According to r²SCAN, Y8P3SeS4 [R-3m] has a free-carrier plasma frequency of 4.27 eV, a root-mean-square Fermi velocity of 6.78 ×10⁵ m/s, a product of resistivity and mean free path of 19.4 ×10⁻¹⁶ Ω m², a min. plasma freq. of 4.20 eV, a ħω_p (max) of 4.39 eV and a figure of merit ρλ along the optimal transport axis of 18.2 ×10⁻¹⁶ Ω m².

According to r²SCAN, NdOs2B2 [Fddd] has a shear modulus μ of 65.8 GPa, a modulus of elasticity of 178 GPa, a Poisson ratio of 0.36, a crystal density of 12 g/cc, a K of 205 GPa and an A$_{U}$ of 0.79.

According to r²SCAN+U, ordered Na$_{1.5}$Li$_{0.5}$NpO$_{3}$ [No. 12] has a nearest-neighbour bond length d(Np–O) of 2.25 Å, a nearest-neighbour bond length d(Li–O) of 2.39 Å and a nearest-neighbour bond length d(Na–O) of 2.41 Å.

At the r²SCAN+rVV10 level, ordered Cs$_{0.5}$Rb$_{1.5}$AgP [No. 6] shows an atomic volume of 31.3 Å³ per atom.

According to r²SCAN, Hf$_{2}$CuBi$_{3}$ [No. 115] has a nearest-neighbour bond length d(Cu–Bi) of 2.85 Å and a nearest-neighbour bond length d(Hf–Bi) of 3.01 Å.

According to r²SCAN, VRh$_{3}$Ga$_{2}$ [No. 123] has a free-carrier plasma frequency of 3.49 eV, a root-mean-square Fermi velocity of 4.36 ×10⁵ m/s, a product of resistivity and mean free path of 19.5 ×10⁻¹⁶ Ω m², a min. plasma freq. of 3.47 eV, a ħω_p (max) of 3.54 eV and a figure of merit ρλ along the optimal transport axis of 19.0 ×10⁻¹⁶ Ω m².

According to r²SCAN, Pt$_{6}$GaSn [No. 121] has a bulk modulus K of 220 GPa.

According to r²SCAN, Pt [I4/mmm] has a Re ε$_{r}$ at 633 nm wavelength of -22 and an imaginary part of the dielectric constant at a wavelength of 633 nm of 25.

At the r²SCAN+rVV10 level, C$_{19}$H$_{16}$F$_{4}$O [No. 2] shows a fluorine 2p occupation number per atom of 5.2 and a normalized first moment of the occupied F 2p projected density of states about the VBM of -6.75 eV.

According to r²SCAN, URhSi [No. 62] has an electronic density of states at the Fermi level N(E$_{F}$) of 0.94 per eV per atom.

According to r²SCAN+rVV10, CsCaYBr6 [P-31c] has an abs(C$_{Q}$) for Br of 50.4 MHz and a highest-frequency Br NQR line of 29.0 MHz.

At the r²SCAN+rVV10 level, YCo [R-3m] shows a Re ε$_{r}$ at 633 nm wavelength of 2.7 and an imaginary part of the dielectric constant at a wavelength of 633 nm of 16.